(011) Pd3Ni3Mo2W surface (Ama2, no. 40), nonmagnetic calculation by DFT-r2SCAN -> surface energy 2.62 J/m²
(01-13) Ta5Hf7N18 surface (P3, no. 143) by DFT-r2SCAN -> surface energy 1.72 J/m²
(110) AgTa5 surface (Cmmm, no. 65) by DFT-r2SCAN -> surface energy 2.31 J/m²
(100) ordered ZrNiGe0.75Si0.25 surface (P-43m, no. 215), nonmagnetic calculation by r2SCAN+rVV10 (remark: may be polar) -> surface energy 2.38 J/m²
(011) ThSc8Ca3O16 surface (P21, no. 4) by DFT-r2SCAN -> surface energy 1.27 J/m²
(101) Sn6PdPr2 surface (Cmmm, no. 65) by DFT-r2SCAN -> surface energy 0.89 J/m²
rock-salt ZrC (Fm-3m), (100) surface by r2SCAN+rVV10 -> surface energy 1.98 J/m² [experiment: ZrC (Fm-3m): mean surface energy = 0.9 J/m²]
(331) W3Hf3N surface (Fd-3m, no. 227) by DFT-r2SCAN -> surface energy 2.72 J/m²